Calculated properties

La4Ti5Si4O22 [C2/m], (010) surface, top layer a half-occupied layer of Ti2O12, then La4Ti3Si4O10, from the bulk band edges by r²SCAN+U -> electron affinity 3.55 eV
tin vanadium oxide SnVO4 [Cmmm], (100) surface, top layer O, then SnVO2, from the bulk band edges by r²SCAN+U -> electron affinity 6.48 eV